We ran PET-OMat-S (machine-learned potential) on CdCu3O4 in Pm and found that its mean atomic volume is 12.5 Å^3/atom.
We ran PBEsol on RhCoPt2 in C2/m (-1% uniaxial deformation along [001]) and found that its D(E) averaged from about 0.2 eV below to about 0.2 eV above EF is 1.423 states/eV per atom, its mean magnitude of the group velocity on the Fermi surface is 3.010 10⁵ m/s, its spin polarization ratio near the Fermi energy is -12.71 %, its highest spin moment of any atom is 1.968 Bohr magnetons, its strain energy Es is 1.413 meV per atom and its tension-positive uniaxial stress is -3.392 GPa.
When Hf4MoN5 in R-3m is calculated with PW91, the D(E) averaged from about 0.2 eV below to about 0.2 eV above EF is 0.397 states/eV per atom.
We ran r2SCAN on Ru4Rh2CoIrAl8 in Cmmm (remark: doubtful: it includes the strain energy of another functional's geometry) and found that its formation enthalpy is -0.88 eV atom⁻¹.